Simulation summary

| compound | case | theory | remark | result |
|---|---|---|---|---|
| bare β-Si3N4(0001) | Cl atom (in BCl2; bonded to B) of reacted BCl3 (split into BCl2 (on N and Si) and Cl (on Si)), coverage 0.67 per nm² | r²SCAN ΔSCF on r²SCAN+rVV10 geometries | its lab check passed, but had no case like this; the surface is metastable, as it has a lower form; other products may be lower | Cl 2p3/2 XPS binding energy referred to the vacuum level of the surface before adsorption and calibrated to a single measured peak 206.31 eV |
| amorphous HfO2 with 6.7 OH groups/nm² | Cl atom (in Cl5Si2; bonded to Si; one of 5 alike) of reacted Si2Cl6 (split into Cl5Si2 (on O) and Cl (with no bond to the surface)), at a coverage of 0.84/nm² | HSE06 ΔSCF on r²SCAN+rVV10 geometries | its lab check passed, but had no case like this; one small patch, and a learned potential made the glass; other products may be lower | Cl 2p3/2 XPS binding energy referred to the vacuum level of the surface before adsorption and calibrated to a single measured peak 204.76 eV |
| uncovered (0001) face of ruthenium | Cl atom (in ClMoO2; bonded to Mo) of the adsorbed product of the step MoO2Cl2 → MoO2Cl* + Cl*, at a coverage of 0.99/nm² | PBEsol ΔSCF on r²SCAN+rVV10 geometries | its lab check passed, but had no case like this; the product may have lower forms | Cl 2p3/2 core-level binding energy relative to E_F (calibrated against one experimental peak) 198.46 eV |
| α-cristobalite SiO2(101) surface with 4.9 Si-CH3 groups per nm² | Cl atom (bonded to Si of the surface) of reacted Cl2 (split into CH3Cl (with CH3 from the slab, with no bond to the surface) and Cl (on Si)), at a coverage of 0.61/nm² | r²SCAN ΔSCF on r²SCAN+rVV10 geometries | its lab check passed, but had no case like this; other products may be lower | Cl 2p3/2 XPS binding energy referred to the vacuum level of the surface before adsorption and calibrated to a single measured peak 204.92 eV |
| bare Mo(110) | Cl atom (in ClSi; bonded to Si) of reacted SiCl4 (split into ClSi (on Mo) and 3 × Cl (on Mo)), coverage 0.89 per nm² | r²SCAN ΔSCF on r²SCAN+rVV10 geometries | its lab check passed, but had no case like this; other products may be lower | Cl 2p3/2 core-level binding energy relative to E_F (calibrated against one experimental peak) 198.85 eV |
| Si(100)-(2×1) with one OH and one H coadsorbed on each dimer in a non-alternating arrangement along the row | Cl atom (bonded to Hf; one of 4 alike) of intact adsorbed HfCl4, at a coverage of 0.85/nm² | r²SCAN ΔSCF on r²SCAN+rVV10 geometries | its lab check passed, but had no case like this | Cl 2p3/2 XPS binding energy referred to the vacuum level of the surface before adsorption and calibrated to a single measured peak 202.96 eV |
| bare α-Al2O3 (0001) substrate | Cl atom (bonded to Al, and to Al of the surface) of intact adsorbed AlMe2Cl, at a coverage of 0.73/nm² | PBEsol ΔSCF on r²SCAN+rVV10 geometries | its lab check passed, but had no case like this | Cl 2p3/2 XPS binding energy referred to the vacuum level of the surface before adsorption and calibrated to a single measured peak 204.91 eV |
| bare RuAl(110) surface | Cl atom (bonded to W) of intact adsorbed WOCl4, at a coverage of 1.00/nm² | RPBE ΔSCF on r²SCAN+rVV10 geometries | its lab check passed, but had no case like this; at best metastable, as a reacted form is lower; a charge-transfer final state, so the main line may lie higher | Cl 2p3/2 core-level binding energy relative to E_F (calibrated against one experimental peak) 197.99 eV |
| bare a-InGaZnO4 | Cl atom (bonded to Ta; Cl-Ta 2.32 Å) of intact adsorbed TaCl5, at a coverage of 0.86/nm² | PBEsol ΔSCF on r²SCAN+rVV10 geometries | its lab check passed, but had no case like this; one small patch, and a learned potential made the glass; partly dissociated, with a bond stretched by over 18%; a bond of the surface opens | Cl 2p3/2 XPS binding energy referred to the vacuum level of the surface before adsorption and calibrated to a single measured peak 204.49 eV |
| (2×2) phase of fcc-site O on Ir(111) at 1/4 ML coverage | Cl atom (bonded to 2 Ir of the surface) of reacted Cl2 (split into 2 × Cl (on Ir)), at a coverage of 0.98/nm² | r²SCAN ΔSCF on r²SCAN+rVV10 geometries | other products may be lower | Cl 2p3/2 core-level binding energy relative to E_F (calibrated against one experimental peak) 197.95 eV |